DFT results

compound  space group  case  method  remark  result
Ni2SrGe  P6_3/mmc  neutral Sr self-interstitial, 32-atom supercell, referenced to the pure elements  GGA-PBEsol  -  formation energy 2.72 eV
Sn2MnHf6  P-62m  neutral Sn vacancy, 27-atom supercell, referenced to the pure elements  HSE  doubtful: it includes the strain energy of another functional's geometry  formation energy 3.64 eV
Al5Ga2InP8  Pm  neutral P vacancy (site 6 of 8), calculated in a cell of 32 atoms  HSE  -  calculated electronic gap between occupied and empty levels 0.000 eV
ordered Mg0.2Cd0.8Te  R3m  -  PBEsol+D3  -  harmonic average of the effective mass of holes over crystal directions 0.197 m0
RuCs4O4  I4/m  Br on the O site, on 1 of 16 sublattice sites  HSE  not the ground state; doubtful  calculated largest spacing between adjacent energy levels near the Fermi level 0.559 eV
InPd2Ti2  P4/mbm  (100) surface, 3.7 Å thin film  r²SCAN  -  work function Φ 3.94 eV
AgAuSc  P4/nmm  (100) surface, 5.3 Å thin film  mTASK  -  calculated electronic band gap 0.00 eV
beta-calcium nitride  -  (10-10) surface, 7.1 Å thin film  GGA-PBEsol  -  E_vac − E_VBM 2.23 eV